LDA on r2SCAN+rVV10 geometries predicts that a freestanding ZnO thin film with (10-10) orientation and 6 cation layers derived from the wurtzite structure (P63mc) (bare) (remark: not checked against measurements) has a surface energy γ (mean of both faces) of 1.13 J/m2, an energy relative to bulk wurtzite (P63mc) of 198.1 meV per cation and an abs. face-to-face vacuum-level offset of 0.01 eV.
optB88-vdW predicts that MoOCl4 on clean C54-TiSi2(001) (coverage 0.64 per nm², intact) (remark: partly dissociated, with a bond stretched by over 18%; the thin slab distorts; the surface is metastable, as it has a lower form; at best metastable, as a reacted form is lower in r2SCAN+rVV10) has a min. d(O–Ti), adsorbate O to surface Ti of 1.81 Å.
r2SCAN meta-GGA predicts that fcc Cu symmetric tilt Σ5 (310)/[001] GB with Ge solute (one solute atom per 0.81 nm²) (remark: not checked against measurements) has a segregation energy to the free surface, referenced to a substitutional solute in bulk Cu, most favourable site on either fracture surface (negative favours segregation) of -0.99 eV.
RPBE//rev-vdW-DF2 predicts that the reaction Ti(cyclo[CCHCHCHCH])(N(CH3)2)3* → Ti(N(CH3)2)3* + cyclo[CCHCHCHCH]* on Si-terminated TiSi(210) (axes b < c < a) (remark: this method puts whole depositions too far uphill) has a reaction energy E_rxn, non-interacting separate adsorbates of -0.48 eV.
rev-vdW-DF2//r2SCAN+rVV10 gives the reaction AsH3(g) → AsH2* + H* (dissociative adsorption) at the two atoms of one dimer (bare Si and bare Si) on bare silicon (001) wafer surface, 2×1 reconstructed (2.36 nm² cell) (remark: not checked against measurements) a reactant adsorption energy (negative if bound) of -0.85 eV and an energy of reaction, from isolated reactants to product of -2.29 eV.
HSE06-D3(BJ)//r2SCAN+rVV10 predicts that the reaction Zr(C2H5)2* + F* + C2H6(g) → Zr(C2H5)3* + HF(g) at a top Zr atom (originally bonded to 6 F) on ZrF4(100) in the β phase (1.54 nm² cell) (remark: not checked against measurements) has a ΔE_uptake of the ligand of 3.51 eV.
ωB97M-V//ωB97X-D3(BJ) predicts that the gas-phase dissociation WPhF5 → WF5 + Ph (remark: not checked against measurements) has a bond dissociation energy at 0 K of 2.38 eV.
harmonic transition-state theory on r2SCAN+rVV10//rev-vdW-DF2 gives the reaction Ni(tmeda)Cl2* → Ni(CH3N(CH3)CH2CHN(CH3)CH3)Cl2* + H* on Al/Ni-terminated NiAl(110) precovered with 12.2 Al per nm² (1.64 nm² cell, tmeda: tetramethylethylenediamine) (remark: the same calculation in rev-vdW-DF2 missed its lab check on clean surfaces' barriers; an adsorbed state may be short-lived; it may split as it lands; the surface itself rearranges; only an estimate, as no saddle converged; may be too fast, as any rise to the separated fragments isn't counted; may be bound too weakly, as this method favours another spin) a base-10 logarithm of the forward reaction rate constant in s⁻¹ at 200 °C of 1.0, a base-10 logarithm of the forward reaction rate constant in s⁻¹ at 300 °C of 3.2 and a base-10 logarithm of the forward reaction rate constant in s⁻¹ at 400 °C of 4.8.